Simulation summary

We ran DFT-r2SCAN on the (001) surface of lutetium zirconium arsenide (LuZr$_2$As$_3$) [Fmmm] (slab: large) and found that its ΔE_H* (r2SCAN) is 0.21 eV. We ran DFT-r2SCAN on InSc<sub>4</sub>SrON<sub>2</sub> [Cmcm] and found that its modulus of elasticity in shear is 49 GPa and its E is 121 GPa. When NiLa<sub>4</sub>S<sub>3</sub> [P2/c] is calculated with DFT-r2SCAN, the modulus of elasticity in shear is 27 GPa and the E is 72 GPa. When InMg<sub>2</sub>AgTe<sub>4</sub> [I-42m] is calculated with r2SCAN+rVV10, the E<sub>f</sub> is -0.67 eV per atom. When KNbW6S14 [P-6] is calculated with derived from HSE06, and from the study of doping limits (r2SCAN+rVV10, against HSE06's band edges), the energy difference between the n-type and p-type doping limits is 0.14 eV. We ran DFT-r2SCAN on PtPd<sub>2</sub>B [Pnma] and found that its E<sub>f</sub> is -0.27 eV per atom. When Ga<sub>3</sub>PSe<sub>2</sub> [R3m] is calculated with DFT-HSE06, the theoretical smallest valence-to-conduction band separation at the same k-point is 1.44 eV and the theoretical E<sub>gap</sub> with SO coupling is 1.42 eV. When Ta10S21 [Pmma] is calculated with r2SCAN+rVV10, the total magnetic moment per atom is 0.00 μB per atom. We ran DFT-r2SCAN on Pd<sub>2</sub>YP<sub>2</sub> [I4/mmm] and found that its calculated density is 7.34 g cm⁻³, its formation energy ΔE<sub>cp</sub> relative to the most competing phases is 46 meV per atom, its atomization energy per atom is 4.84 eV per atom and its density of states at the Fermi level is 0.24 per eV per atom. We ran DFT-r2SCAN on a neutral Te vacancy in ThMo6Te8 [R-3] and found that its vacancy-induced change in total magnetic moment is 0.00 μB. When a (10-2)-oriented surface of ThYSi<sub>2</sub> [P2<sub>1</sub>/m] is calculated with DFT-r2SCAN, the surface energy σ is 1.26 J/m^2. We ran DFT-r2SCAN on Zr<sub>2</sub>LiO<sub>3</sub> [P6<sub>3</sub>/mcm] and found that its calculated density is 6.04 g cm⁻³ and its atomization energy per atom is 6.46 eV per atom. We ran DFT-r2SCAN on a (102)-oriented surface of Al<sub>2</sub>GaZnSiN<sub>5</sub> [P2<sub>1</sub>] and found that its surface energy σ is 2.03 J/m^2. We ran r2SCAN+D4 on V<sub>2</sub>O<sub>5</sub> [P4<sub>2</sub>/m] and found that its calculated density is 3.84 g cm⁻³ and its formation energy ΔE<sub>cp</sub> relative to the most competing phases is 68 meV per atom. As measured, V2O5 (rhombic, Pmmn) has a density of 3.357 g/cm³ (291 K). When a (110)-oriented surface of VHfSi<sub>2</sub> [Pbam] is calculated with DFT-r2SCAN, the WF is 4.04 eV. We ran band alignment (HSE06, as a correction to r2SCAN+rVV10) on a (102)-oriented surface of Sn<sub>2</sub>Zn<sub>2</sub>Cu<sub>3</sub>NaSe<sub>8</sub> [P-4] (against: TiO2) (remark: from the mean of two faces 0.3 eV apart; a learned potential puts a cut that couldn't be used 0.07 J/m² lower) and found that its HSE06 conduction band minimum of the most stable surface referenced to the rutile TiO<sub>2</sub> CBM is 0.41 eV, its hole barrier Φ<sub>h</sub> from rutile TiO<sub>2</sub> at the HSE06 level is -2.72 eV and its HSE06 barrier height min(Φ<sub>e</sub>, Φ<sub>h</sub>) from TiO<sub>2</sub> (rutile) is -2.72 eV. We ran DFT-r2SCAN on Al<sub>9</sub>Co<sub>2</sub>Sr [P6/mmm] and found that its V/N is 17.3 Å3/atom. When a (021)-oriented surface of Ga<sub>2</sub>MgI<sub>8</sub> [C2/m] is calculated with r2SCAN+rVV10, the surface energy σ is 0.15 J/m^2. We ran DFT-PBEsol on Au<sub>2</sub>SiSe<sub>3</sub> [Cc] and found that its theoretical smallest valence-to-conduction band separation at the same k-point is 1.13 eV and its theoretical E<sub>gap</sub> with SO coupling is 0.83 eV. We ran DFT-r2SCAN on a (110)-oriented surface of Fe<sub>12</sub>CN<sub>2</sub> [C2/c] and found that its WF is 3.98 eV. We ran DFT-PBEsol on TaTiC [P-1] and found that its total magnetic moment per atom is 0.00 μB per atom. When a (101)-oriented surface of Sn<sub>8</sub>Zn<sub>15</sub>GeSi<sub>8</sub>As<sub>32</sub> [P-4] is calculated with DFT-r2SCAN, the surface energy σ is 0.62 J/m^2. When a (10-11)-oriented surface of Pt<sub>7</sub>MgLu<sub>6</sub> [R-3] is calculated with DFT-r2SCAN, the WF is 3.54 eV. We ran DFT-r2SCAN on inverse Heusler GaCoFe<sub>2</sub> and found that its modulus of elasticity in shear is 58 GPa and its E is 156 GPa. When Tl2GeO3 [P21] (no spin) is calculated with DFT-HSE06, the E<sub>f</sub> is -1.18 eV per atom. When MoLu<sub>2</sub>O<sub>6</sub> [C2/c] is calculated with DFT-HSE06, the theoretical band gap E<sub>g</sub> is 3.19 eV. When InMg<sub>2</sub>CuTe<sub>4</sub> [I-4] is calculated with r2SCAN+rVV10, the calculated density is 4.84 g cm⁻³, the formation energy ΔE<sub>cp</sub> relative to the most competing phases is 22 meV per atom and the atomization energy per atom is 3.21 eV per atom. When TaPb<sub>3</sub>F<sub>11</sub> [Cmcm] is calculated with r2SCAN+rVV10, the formation energy ΔE<sub>cp</sub> relative to the most competing phases is 9 meV per atom. We ran DFT-HSE06 on CdGeN<sub>2</sub> [Pna2<sub>1</sub>] and found that its theoretical band gap E<sub>g</sub> is 2.30 eV. When IrY<sub>2</sub>Ge<sub>6</sub> [Cmce] is calculated with DFT-r2SCAN, the modulus of elasticity in shear is 64 GPa and the E is 159 GPa. We ran DFT-PBEsol on a (210)-oriented surface of InAuHf [F-43m] and found that its surface energy σ is 1.76 J/m^2. When a (111)-oriented surface of Se<sub>5</sub>S [C2] is calculated with r2SCAN+rVV10 (remark: may be polar), the surface energy σ is 0.22 J/m^2.